Within PET-OMAD-S (machine-learned potential), HfTiSi₄ (Amm2, No. 38) is found to have an E_f of -0.66 eV atom⁻¹.